Simulation summary

rev-vdW-DF2 run on Sn_Si in CoSi₂(110) (Co/Si-terminated, site depth 3.8 Å) finished: height of Sn relative to the top atomic plane of the clean surface = -3.71 Å, off-center displacement of Sn = 0.09 Å, shortest d(Sn–Co) = 2.45 Å, shortest d(Sn–Si) = 2.73 Å, QTAIM charge of Sn = 0.52 e, largest host-lattice atomic displacement u_max = 0.25 Å
rev-vdW-DF2 run on substitutional Sn on one Si site 4.4 Å below the Si-terminated (112) surface of tetragonal MoSi₂ finished: height of Sn relative to the top atomic plane of the clean surface = -4.27 Å, off-center displacement of Sn = 0.09 Å, shortest d(Sn–Mo) = 2.67 Å, shortest d(Sn–Si) = 2.69 Å, QTAIM charge of Sn = 0.21 e, largest host-lattice atomic displacement u_max = 0.22 Å